First-principles data

Ba1 Ca1 Ge4 O10 in P1, no. 1 was studied in r2SCAN (remark: doubtful: the cell and its end members may not have kept one structure), where its alloy formation enthalpy from the P-1 parent compounds CaGe2O5 and BaGe2O5 equals 11.78 meV/atom.